First-principles data

formula, symmetry, system, method, result
BeGeN2, I-42d, -, PBEsol, harmonic average of the effective mass of holes over crystal directions 0.544 m_e; G_VRH 145.6 GPa; E_VRH 352.4 GPa; elastic stiffness coefficient c11 319.4 GPa; elastic stiffness coefficient c12 141.0 GPa
ZrIrP, F-43m, -, PBEsol, volume per atom 18 Å^3/atom
W3Se4Te2, P-3m1, on the lattice of Zr3Se4Te2, HSE06, calculated band gap 0.0 eV
Zn3HgS4, R3m, -, PET-MAD-S 1.6+D3(BJ) (machine-learned potential), E_form -0.8 eV per atom